tetragonal AlInP2(100) [zincblende (110)] on orthorhombic Ca3AsN(001), coincidence cell 2 was studied in r2SCAN+rVV10, where its work of separation equals 1.44 J/m², its shortest distance across equals 1.83 Å and its interface dipole equals 3.79 eV.